LC-ωPBE-D3(BJ)/SMD//B3LYP-D4 predicts that the H$_{3}$PO$_{4}$-assisted Si-N hydrolysis step in aqueous etching of SiCN (modeled by the Si(CH$_{3}$)(OH)$_{2}$-NHSiH$_{3}$ cluster) (explicit solvation by 3 further H2O, 1 mol dm⁻³ etchant, by an associative mechanism) (remark: this method missed its lab check) has a G$_{rel}$ of the reactant complex (RC) at 25 °C, with the infinitely separated reactants set to zero of 10.3 kJ/mol, a G(TS1) − G(separated reactants) for Si–O formation at 25 °C of 44.9 kJ/mol, a Gibbs free energy of the intermediate (adduct) relative to the separated reactants at 25 °C of 32.5 kJ/mol, a Gibbs energy of the Si–N cleavage/H-transfer transition state TS2 at 25 °C relative to the reactants at infinite separation of 37.5 kJ/mol and a relative free energy of the product complex (PC) at 25 °C, with the sum of the isolated reactants set to zero of -18.6 kJ/mol.
ωB97M-V/SMD//B3LYP-D4 gives the aqueous cleavage of the Ga-Sb bond of Ga(OH)2(H2O)-SbH2 (a cluster model of GaSb) by acid hydrolysis with H3O⁺ (3 further explicit waters, etchant at 1 mol/L, hydrolysis) (remark: this method missed its lab check; includes the metal's uptake of water; the metal may hold too few waters) a G$_{rel}$ of the reactant complex (RC) at 25 °C, with the infinitely separated reactants set to zero of -13.9 kJ/mol, a Gibbs energy of the first transition state relative to the separated reactants (3 H transfers, 25 °C) of 83.5 kJ/mol, a G$_{rel}$ of the intermediate (bond retained, no new ligand but H₂O on the metal, T = 25 °C, isolated reactants as zero) of 36.5 kJ/mol, a Gibbs energy of the second transition state relative to the separated reactants (Ga-O forms and Ga-Sb breaks, 25 °C) of 45.3 kJ/mol and a relative free energy of the product complex (PC) at 25 °C, with the sum of the isolated reactants set to zero of 12.6 kJ/mol.
r2SCAN-D4/SMD//B3LYP-D4 predicts that the aqueous cleavage of the Al-O bond of [Al(OH)3-OSi(OH)3]⁻ (a cluster model of a silicate of Al) by water (neat H₂O, hydrolytic route, 3 added explicit H₂O) (remark: this method missed its lab check; includes the metal's uptake of water; the metal may hold too few waters; forms with a further bridge, which can be much lower, were left out) has a G$_{rel}$ of the reactant complex (RC) at 25 °C, with the infinitely separated reactants set to zero of -10.2 kJ/mol, a Gibbs energy of the transition state relative to the separated reactants (Al-O breaks and 2 H transfers, 25 °C) of 44.8 kJ/mol and a relative free energy of the product complex (PC) at 25 °C, with the sum of the isolated reactants set to zero of 4.5 kJ/mol.
LC-ωPBE-D3(BJ)/SMD//B3LYP-D4 gives the aqueous cleavage of the Si-O bond of Si(CH3)3-OSiH3 (a cluster model of a low-k organosilicate) by HF2⁻ (3 further explicit waters, etchant at 1 mol/L, associative path) (remark: this method missed its lab check) a G$_{rel}$ of the reactant complex (RC) at 25 °C, with the infinitely separated reactants set to zero of 32.3 kJ/mol, a G(TS1) − G(separated reactants) for Si–F formation at 25 °C of 91.2 kJ/mol, a Gibbs free energy of the intermediate (adduct) relative to the separated reactants at 25 °C of 86.4 kJ/mol and a relative free energy of the product complex (PC) at 25 °C, with the sum of the isolated reactants set to zero of 33.2 kJ/mol.